Simulation summary

Cs3Sn2GeBr9 (P-3m1) by r²SCAN+rVV10 shifted to the HSE06 gap → static refractive index n(0) 2.59, clamped-ion dielectric permittivity ε(∞) 6.69, real refractive index (589 nm) 2.81, Δn (long-wavelength limit) 0.004, birefringence at 589 nm 0.002, direct optical absorption onset E_onset at 1 μm⁻¹ 0.79 eV
AgScS2 (silver scandium sulfide) (C2/m) by r²SCAN shifted to the HSE06 gap → static refractive index n(0) 2.61, clamped-ion dielectric permittivity ε(∞) 6.84, real refractive index (589 nm) 2.86, Δn (long-wavelength limit) 0.165, birefringence at 589 nm 0.219, direct optical absorption onset E_onset at 1 μm⁻¹ 2.87 eV
KIO2F2 (Pca21) by r²SCAN shifted to the HSE06 gap → static refractive index n(0) 1.68, clamped-ion dielectric permittivity ε(∞) 2.84, real refractive index (589 nm) 1.71, Δn (long-wavelength limit) 0.025, birefringence at 589 nm 0.031, Abbe number (νd) 35 [measured: refractive index 1.597 (at 1064 nm, greatest principal value)]
Ca5P3H (P63/mcm) by r²SCAN shifted to the HSE06 gap → static refractive index n(0) 2.78, clamped-ion dielectric permittivity ε(∞) 7.74, real refractive index (589 nm) 3.25, Δn (long-wavelength limit) 0.055, birefringence at 589 nm 0.005, direct optical absorption onset E_onset at 1 μm⁻¹ 1.71 eV
Yb2Zn(SO4)2(TeO3)2 (P-1) by r²SCAN shifted to the HSE06 gap → static refractive index n(0) 1.70, clamped-ion dielectric permittivity ε(∞) 2.88, real refractive index (589 nm) 1.71, Δn (long-wavelength limit) 0.067, birefringence at 589 nm 0.071, Abbe number (νd) 56
RbLiPb2Br6 (rubidium lithium lead bromide) (R3) by r²SCAN+rVV10 shifted to the HSE06 gap → static refractive index n(0) 2.03, clamped-ion dielectric permittivity ε(∞) 4.14, real refractive index (589 nm) 2.14, Δn (long-wavelength limit) 0.005, birefringence at 589 nm 0.002, Abbe number (νd) 13
C2H6ClCuSe (P21/c) by r²SCAN+rVV10 shifted to the HSE06 gap → static refractive index n(0) 1.82, clamped-ion dielectric permittivity ε(∞) 3.33, real refractive index (589 nm) 1.86, Δn (long-wavelength limit) 0.009, birefringence at 589 nm 0.011, Abbe number (νd) 29
Ba2PbTeO6 (C2/m) by r²SCAN shifted to the HSE06 gap → static refractive index n(0) 2.10, clamped-ion dielectric permittivity ε(∞) 4.41, real refractive index (589 nm) 2.17, Δn (long-wavelength limit) 0.035, birefringence at 589 nm 0.042, Abbe number (νd) 20
Cs2PrSmSe4 (P2/m) by r²SCAN+rVV10 shifted to the HSE06 gap → static refractive index n(0) 2.29, clamped-ion dielectric permittivity ε(∞) 5.25, real refractive index (589 nm) 2.45, Δn (long-wavelength limit) 0.092, birefringence at 589 nm 0.132, direct optical absorption onset E_onset at 1 μm⁻¹ 3.06 eV
Fe2TiO4 (iron titanium oxide) (C2/c) by r²SCAN+U shifted to the HSE06 gap → static refractive index n(0) 2.27, clamped-ion dielectric permittivity ε(∞) 5.13, real refractive index (589 nm) 2.57, Δn (long-wavelength limit) 0.053, birefringence at 589 nm 0.104, direct optical absorption onset E_onset at 1 μm⁻¹ 2.14 eV
Bi2InGaO6 (bismuth indium gallium oxide) (P21/c) by r²SCAN shifted to the HSE06 gap + spin-orbit coupling → static refractive index n(0) 2.44, clamped-ion dielectric permittivity ε(∞) 5.96, real refractive index (589 nm) 2.57, Δn (long-wavelength limit) 0.051, birefringence at 589 nm 0.061, Abbe number (νd) 14
C15H24N2O4 (P1) by r²SCAN+rVV10 shifted to the HSE06 gap → static refractive index n(0) 1.67, clamped-ion dielectric permittivity ε(∞) 2.78, real refractive index (589 nm) 1.69, Δn (long-wavelength limit) 0.176, birefringence at 589 nm 0.194, Abbe number (νd) 38
Rb2CoI4 (rubidium cobalt iodide) (P21/m) by r²SCAN+U+rVV10 shifted to the HSE06 gap → static refractive index n(0) 1.84, clamped-ion dielectric permittivity ε(∞) 3.40, real refractive index (589 nm) 1.90, Δn (long-wavelength limit) 0.007, birefringence at 589 nm 0.013, Abbe number (νd) 19
Ca2PO3N (Pnma) by r²SCAN shifted to the HSE06 gap → static refractive index n(0) 1.82, clamped-ion dielectric permittivity ε(∞) 3.32, real refractive index (589 nm) 1.85, Δn (long-wavelength limit) 0.046, birefringence at 589 nm 0.048, Abbe number (νd) 47
K3PdF6 (potassium palladium fluoride) (P21/c) by r²SCAN shifted to the HSE06 gap → static refractive index n(0) 1.51, clamped-ion dielectric permittivity ε(∞) 2.28, real refractive index (589 nm) 1.53, Δn (long-wavelength limit) 0.015, birefringence at 589 nm 0.014, Abbe number (νd) 35
C26H24Cl2N8NiO10S2 (P-1) by r²SCAN+rVV10 shifted to the HSE06 gap → static refractive index n(0) 1.79, clamped-ion dielectric permittivity ε(∞) 3.22, real refractive index (589 nm) 1.85, Δn (long-wavelength limit) 0.458, birefringence at 589 nm 0.533, Abbe number (νd) 20
BaCoN (barium cobalt nitride) (Pnma) by r²SCAN shifted to the HSE06 gap → static refractive index n(0) 3.10, clamped-ion dielectric permittivity ε(∞) 9.59, real refractive index (589 nm) 3.43, Δn (long-wavelength limit) 0.555, birefringence at 589 nm 0.248, direct optical absorption onset E_onset at 1 μm⁻¹ 0.99 eV
C8H10N16O5 (C2/c) by r²SCAN+rVV10 shifted to the HSE06 gap → static refractive index n(0) 1.93, clamped-ion dielectric permittivity ε(∞) 3.73, real refractive index (589 nm) 2.03, Δn (long-wavelength limit) 0.460, birefringence at 589 nm 0.554, Abbe number (νd) 10
LiAgZrF6 (lithium silver zirconium fluoride) (P-31c) by r²SCAN shifted to the HSE06 gap → static refractive index n(0) 1.52, clamped-ion dielectric permittivity ε(∞) 2.30, real refractive index (589 nm) 1.53, Δn (long-wavelength limit) 0.014, birefringence at 589 nm 0.014, Abbe number (νd) 66
AgIn4GaSe8 (silver indium gallium selenide) (P-42m) by r²SCAN+rVV10 shifted to the HSE06 gap → static refractive index n(0) 2.65, clamped-ion dielectric permittivity ε(∞) 7.01, real refractive index (589 nm) 2.89, Δn (long-wavelength limit) 0.046, birefringence at 589 nm 0.165, direct optical absorption onset E_onset at 1 μm⁻¹ 1.44 eV
BaCo2V2O8 (I41/acd) by r²SCAN+U shifted to the HSE06 gap → static refractive index n(0) 2.14, clamped-ion dielectric permittivity ε(∞) 4.58, real refractive index (589 nm) 2.22, Δn (long-wavelength limit) 0.022, birefringence at 589 nm 0.019, Abbe number (νd) 19
CsBiMgI6 (P312) by r²SCAN+rVV10 shifted to the HSE06 gap → static refractive index n(0) 2.09, clamped-ion dielectric permittivity ε(∞) 4.36, real refractive index (589 nm) 2.22, Δn (long-wavelength limit) 0.064, birefringence at 589 nm 0.092, Abbe number (νd) 10
RbLiMg(BH4)4 (Aea2) by r²SCAN shifted to the HSE06 gap → static refractive index n(0) 1.54, clamped-ion dielectric permittivity ε(∞) 2.36, real refractive index (589 nm) 1.55, Δn (long-wavelength limit) 0.020, birefringence at 589 nm 0.022, Abbe number (νd) 51
HfZrPt2Sn2 intermetallic (Pm) by r²SCAN shifted to the HSE06 gap → static refractive index n(0) 3.85, clamped-ion dielectric permittivity ε(∞) 14.8, real refractive index (589 nm) 4.96, Δn (long-wavelength limit) 0.001, birefringence at 589 nm 0.004, direct optical absorption onset E_onset at 1 μm⁻¹ 2.18 eV